Rb₄OBr₂ [I4/mmm] by LAK (remark: doubtful: it includes the strain energy of another functional's geometry) => heat of formation -1.70 eV per atom
ZrSeTe [P6₃mc], isolated sheet, 3 layers by rVV10 => theoretical energy gap 0.00 eV
beta′-Mg₉Si₅, Al-for-Mg substitution (11-fold site), 1 in 18 by MS-PBEl (remark: doubtful: it includes the strain energy of another functional's geometry) => substitution energy 0.95 eV
Y₂Pt₂In(100) surface [P4/mbm], 7.7 Å film by WC (remark: doubtful) => N(E) within ~0.2 eV of E_F 0.692 states/eV per atom
KCNS [Pbcm], (010) surface, 9.9 Å film by PBEsol => valence band maximum below the vacuum level 5.97 eV
Y₂PTe [R3̄m] by PBEsol => heat of formation -1.64 eV per atom
Cd₂HgZn₃S₆ [P3m1], neutral Hg-on-Zn antisite (site 2 of 3), 36-atom cell, from the pure elements by HSE06 (remark: doubtful: it includes the strain energy of another functional's geometry) => defect formation energy 1.40 eV
MgRuRhSi(110) surface [F4̄3m], 10.5 Å film by r2SCAN => mean distance to the closest neighbouring atom 2.510 Å, z_max − z_min of the slab's atomic positions 9.208 Å, minimum distance between any two atoms 2.444 Å
AgCu₆ [R3̄], In-for-Ag substitution, 1 in 4 by HSE06 => substitution energy -0.44 eV
Ca₂VO₄ [Pbam] by HSEsol => maximum site-projected spin moment 0.851 μB
Zn2STe [Cm], neutral Zn vacancy (site 5 of 6), 36-atom cell, from the pure elements by BEEF-vdW (remark: doubtful: it includes the strain energy of another functional's geometry) => defect formation energy 2.58 eV
Mg₂Pd₃Cu₃ [Pmmm], neutral missing Cu atom (next to 4 Cu, 4 Mg and 4 Pd), 32-atom cell, from the pure elements by BEEF-vdW (remark: doubtful: it includes the strain energy of another functional's geometry) => defect formation energy 0.80 eV
CsFeMo₂O₈ [P3̄] by PBEsol (remark: not the ground state) => maximum site-projected spin moment 3.888 μB
PtCuAl3 [P3m1] by PBEsol => theoretical energy gap 0.00 eV
Ag8In3 [C2/m], (110) surface, 3.7 Å film by r2SCAN => mean distance to the closest neighbouring atom 2.835 Å, z_max − z_min of the slab's atomic positions 3.286 Å, minimum distance between any two atoms 2.800 Å
La4PdAg3 [P4/mmm], (110) surface, 7.9 Å film by r2SCAN+rVV10 => N(E) within ~0.2 eV of E_F 1.000 states/eV per atom
BaRu₂O₆ [P3̄1m], Cl-for-O substitution, 16.7% Cl by r2SCAN (remark: doubtful: the average over energy may be far from the value at the Fermi level itself, and can even change the other way) => N(E) within ~0.4 eV of E_F 0.537 states/eV per atom
Zr₆ZnSb₂(101̄0) surface [P6̄2m], 19.8 Å film by HSE06 => work function φ 3.57 eV
Ta3Nb5N6 [Amm2] by r2SCAN => volume 11.8 Å³/atom
Ba₂Sr₃Nb₄O₁₅ [P3m1] by N12 (remark: doubtful: it includes the strain energy of another functional's geometry) => heat of formation -2.89 eV per atom
YPt₂Ni₃ [P6/mmm] by PET-OMat-S (machine-learned potential) => C44 64.43 GPa, polycrystalline Poisson's ratio ν (Hill average) 0.311, speed of sound (longitudinal, polycrystalline) 4.622 km s⁻¹, transverse sound velocity v_t of the polycrystalline aggregate 2.419 km s⁻¹, θ_D from elastic constants 322.7 K
Co₈Pt [I4/mmm], neutral H interstitial defect, 27-atom cell, Pt-rich by r2SCAN => defect formation energy 0.44 eV
VNbW₂O₁₀ [P4mm] by r2SCAN+rVV10 => maximum site-projected spin moment 0.678 μB
Fe₂CoNi(112̄0) surface [R3m], 6.2 Å film by r2SCAN => maximum site-projected spin moment 3.204 μB
K₂Ca₂SbBi [P4mm], neutral missing K atom (next to 1 Sb), 24-atom cell by B1WC (remark: doubtful: the run may have ended in a false, metastable or unconverged electronic or spin state) => theoretical width of the largest electronic gap close to E_F 1.534 eV, total magnetization of the cell 0.499 μB, maximum site-projected spin moment 0.052 μB
Ta₂Mo [P3̄m1], neutral C interstitial defect, 36-atom cell, Ta-rich by HSE06 (remark: doubtful: it includes the strain energy of another functional's geometry) => defect formation energy -0.93 eV
Sn₂As₂Te₅ [P3̄m1], Cl-for-Te substitution (next to 3 As and 3 Sn), 1 in 20 by HSEsol => theoretical energy gap between occupied and unoccupied states 0.000 eV
Ga₃AlP₄ [I4̄2m], Se-for-P substitution, 1 in 16 by r2SCAN => unit-cell edge length a 5.494 Å, unit cell dimension c 10.87 Å, mean distance between the dopant and its 4 nearest neighbours 2.528 Å, volume change per atom 0.816 %
Ti₂PtAl₃(101̄0) surface [P6₃/mmc], 4.5 Å film by PBEsol => surface energy γ 1.79 J/m2
Pt3In7 [Im-3m], Al substituting for Pt, 1 in 12 by PBEsol (remark: doubtful) => substitution energy 1.87 eV
Y₂ScHf₃Ir₆ [Immm] by HSE06 => heat of formation -0.99 eV per atom
NaLiRu2O4 [Fdd2] by r2SCAN => mean separation ⟨d⟩ between sodium and its 6 closest neighbors 2.181 Å